First-principles data

Within DFT-LDA, indium replacing tin (site 1 of 4) in orthorhombic NiAg11Sn4 in Pmm2 (1 in 8) (remark: doubtful: it includes the strain energy of another functional's geometry) is found to have a substitution energy of -0.29 eV.
Within HSE03, monoclinic Ca2GaAl2 (010) in C2/m (6.7 Å film) is found to have a density of states within about 0.2 eV of the Fermi energy of 0.362 states/eV per atom.
Within DFT-LDA, a neutral antimony vacancy (site 1 of 2) in monoclinic ScBiSb2Te6 in Cm (30-atom cell, from the pure elements) is found to have an E_form of 1.93 eV.
Within AM05, orthorhombic Cs2AgCl (001) in Cmcm (4.9 Å film) is found to have a CBM depth below vacuum of 1.06 eV.
A neutral Cs vacancy in CsCdCl2Br in P4/mmm (40-atom cell) was studied in DD-RSH-CAM (remark: doubtful: the k-mesh, or the interpolation on it, may be too coarse), where its calculated widest gap in the density of states around E_F equals 3.098 eV.
A neutral thallium vacancy in rhombohedral Na2AgTlF6 in R3 (40-atom cell) was studied in r²SCAN, where its calculated occupied-unoccupied gap equals 0.402 eV.
orthorhombic YGa2AlN4 in Pmm2 was studied in PET-MAD-S 1.6 (machine-learned potential), where its Voigt–Reuss–Hill shear modulus equals 74.92 GPa, its isotropic Young's modulus in the Voigt–Reuss–Hill (VRH) scheme equals 195.2 GPa and its ν_H equals 0.303.
Within GGA-PBEsol, substitutional tungsten in face-centered cubic palladium (1 in 27) is found to have a density of states within about 0.4 eV of the Fermi energy of 1.380 states/eV per atom.